Calculated properties

CO2 adsorbed on Al/Cu-terminated θ-CuAl2(101)
functional: r2SCAN+rVV10//rev-vdW-DF2
remark: the same calculation in rev-vdW-DF2 missed its lab check on binding energies
harmonic-oscillator adsorption free energy at 10 Pa, 200 °C: 0.34 eV
harmonic-oscillator adsorption free energy at 10 Pa, 300 °C: 0.59 eV
harmonic-oscillator adsorption free energy at 10 Pa, 400 °C: 0.84 eV